Task: estimate the DFT-r2SCAN result for hexagonal KGe3TaO9 [P-6c2, No. 188].
Answer: vibrational free energy (50 K) 72 meV/atom, vibrational free energy (100 K) 69 meV/atom, vibrational free energy (200 K) 58 meV/atom, vibrational free energy (298 K) 39 meV/atom, vibrational free energy (600 K) -53 meV/atom and vibrational free energy (1000 K) -229 meV/atom

Task: estimate the DFT-r2SCAN result for filled skutterudite BaPt4Ge12.
Answer: vibrational free energy (50 K) 25 meV/atom, vibrational free energy (100 K) 20 meV/atom, vibrational free energy (200 K) -3 meV/atom, vibrational free energy (298 K) -37 meV/atom, vibrational free energy (600 K) -185 meV/atom and vibrational free energy (1000 K) -441 meV/atom

Task: estimate the r²SCAN+rVV10 result for orthorhombic CsTmSiS4 [P2_12_12_1, No. 19].
Answer: vibrational free energy (50 K) 40 meV/atom, vibrational free energy (100 K) 36 meV/atom, vibrational free energy (200 K) 17 meV/atom, vibrational free energy (298 K) -12 meV/atom, vibrational free energy (600 K) -140 meV/atom and vibrational free energy (1000 K) -369 meV/atom

Task: estimate the r²SCAN+U result for rhombohedral Ni2MnSnO6 [R3, No. 146].
Answer: vibrational free energy (50 K) 70 meV/atom, vibrational free energy (100 K) 70 meV/atom, vibrational free energy (200 K) 63 meV/atom, vibrational free energy (298 K) 50 meV/atom, vibrational free energy (600 K) -27 meV/atom and vibrational free energy (1000 K) -183 meV/atom

Task: estimate the DFT-r2SCAN result for monoclinic KClO3 [P2_1/m, No. 11].
Answer: vibrational free energy (50 K) 67 meV/atom, vibrational free energy (100 K) 63 meV/atom, vibrational free energy (200 K) 46 meV/atom, vibrational free energy (298 K) 21 meV/atom, vibrational free energy (600 K) -90 meV/atom and vibrational free energy (1000 K) -292 meV/atom

Q: What does DFT-r2SCAN give for YOF [Pnma]?
A: The vibrational free energy (50 K) is 56 meV/atom, the vibrational free energy (100 K) is 55 meV/atom, the vibrational free energy (200 K) is 46 meV/atom, the vibrational free energy (298 K) is 28 meV/atom, the vibrational free energy (600 K) is -63 meV/atom and the vibrational free energy (1000 K) is -242 meV/atom.

Task: estimate the DFT-r2SCAN result for orthorhombic RhSbS3 [Pnma, No. 62].
Answer: vibrational free energy (50 K) 41 meV/atom, vibrational free energy (100 K) 38 meV/atom, vibrational free energy (200 K) 24 meV/atom, vibrational free energy (298 K) -1 meV/atom, vibrational free energy (600 K) -117 meV/atom and vibrational free energy (1000 K) -329 meV/atom

Task: estimate the r²SCAN+rVV10 result for orthorhombic BiAsS3 [Pnma, No. 62].
Answer: vibrational free energy (50 K) 30 meV/atom, vibrational free energy (100 K) 25 meV/atom, vibrational free energy (200 K) 4 meV/atom, vibrational free energy (298 K) -29 meV/atom, vibrational free energy (600 K) -170 meV/atom and vibrational free energy (1000 K) -417 meV/atom

Q: What does r²SCAN+rVV10 give for monoclinic Pt2SnSe6 [C2/m, No. 12]?
A: The vibrational free energy (50 K) is 29 meV/atom, the vibrational free energy (100 K) is 25 meV/atom, the vibrational free energy (200 K) is 5 meV/atom, the vibrational free energy (298 K) is -26 meV/atom, the vibrational free energy (600 K) is -163 meV/atom and the vibrational free energy (1000 K) is -405 meV/atom.

Q: What does r²SCAN+U give for orthorhombic NiFeO(PO4) [Pnma, No. 62]?
A: The vibrational free energy (50 K) is 85 meV/atom, the vibrational free energy (100 K) is 84 meV/atom, the vibrational free energy (200 K) is 77 meV/atom, the vibrational free energy (298 K) is 63 meV/atom, the vibrational free energy (600 K) is -11 meV/atom and the vibrational free energy (1000 K) is -162 meV/atom.

Task: estimate the DFT-r2SCAN result for hexagonal BaO [P6_3/mmc, No. 194].
Answer: vibrational free energy (50 K) 30 meV/atom, vibrational free energy (100 K) 26 meV/atom, vibrational free energy (200 K) 5 meV/atom, vibrational free energy (298 K) -26 meV/atom, vibrational free energy (600 K) -166 meV/atom and vibrational free energy (1000 K) -409 meV/atom

Q: What does DFT-r2SCAN give for hexagonal YAuSn [P6_3mc, No. 186]?
A: The vibrational free energy (50 K) is 20 meV/atom, the vibrational free energy (100 K) is 14 meV/atom, the vibrational free energy (200 K) is -13 meV/atom, the vibrational free energy (298 K) is -51 meV/atom, the vibrational free energy (600 K) is -214 meV/atom and the vibrational free energy (1000 K) is -489 meV/atom.

Q: What does DFT-r2SCAN give for gudmundite (FeSbS)?
A: The vibrational free energy (50 K) is 46 meV/atom, the vibrational free energy (100 K) is 44 meV/atom, the vibrational free energy (200 K) is 33 meV/atom, the vibrational free energy (298 K) is 12 meV/atom, the vibrational free energy (600 K) is -92 meV/atom and the vibrational free energy (1000 K) is -289 meV/atom.

Q: What does DFT-r2SCAN give for Sr2Ti7O16 [R-3]?
A: The vibrational free energy (50 K) is 70 meV/atom, the vibrational free energy (100 K) is 69 meV/atom, the vibrational free energy (200 K) is 62 meV/atom, the vibrational free energy (298 K) is 48 meV/atom, the vibrational free energy (600 K) is -30 meV/atom and the vibrational free energy (1000 K) is -189 meV/atom.

Task: estimate the DFT-r2SCAN result for orthorhombic PbTi2O5 [Pmmn, No. 59].
Answer: vibrational free energy (50 K) 65 meV/atom, vibrational free energy (100 K) 62 meV/atom, vibrational free energy (200 K) 51 meV/atom, vibrational free energy (298 K) 32 meV/atom, vibrational free energy (600 K) -63 meV/atom and vibrational free energy (1000 K) -245 meV/atom

Task: estimate the r²SCAN+U result for monoclinic BaCaFe4O7 [Cc, No. 9].
Answer: vibrational free energy (50 K) 56 meV/atom, vibrational free energy (100 K) 54 meV/atom, vibrational free energy (200 K) 41 meV/atom, vibrational free energy (298 K) 21 meV/atom, vibrational free energy (600 K) -81 meV/atom and vibrational free energy (1000 K) -272 meV/atom